formula & space group & theory & remark & dominant Raman peak frequency for shifts greater than 50 cm⁻¹ [1/cm] \\
\hline
AlB$_{2}$NdO$_{6}$ & R$\bar{3}$ & r²SCAN & with a line 95% as strong at 980 cm⁻¹ & 390 \\